First-principles data

We ran HSE06 on the Sc(Hf)–Ti(Hf) complex in ordered Hf0.5Zr0.5O2 (Pc) (polar orthorhombic phase, Hf and Zr in alternate (001) planes, charge 0, spin 1/2, about C1 symmetry, nucleus: Hf with 7 O at 2.02 to 2.41 Å, 4.68 Å from the atom with the most spin) (remark: hardly checked against measurements for such a metal; a lower, rearranged state exists; the isotropic part lacks core polarization) and found that its A_iso(¹⁷⁷Hf) is 0.48 MHz and its ¹⁷⁷Hf dipolar HFC A_dip (A∥ = A_iso + 2A_dip) is 0.90 MHz.
When the Al(Hf)–Si(Hf) complex in orthorhombic hafnium(IV) oxide (Pca21) (charge 0, spin 1/2, about C1 symmetry, nucleus: Hf with 7 O at 2.05 to 2.41 Å, 2.41 Å from the atom with the most spin) is calculated with r2SCAN on HSE06 geometries (remark: a lower, rearranged state exists; the electron may be partly the host's own; the isotropic part lacks core polarization), the A_iso(¹⁷⁷Hf) is -9.46 MHz and the ¹⁷⁷Hf dipolar HFC A_dip (A∥ = A_iso + 2A_dip) is -0.51 MHz.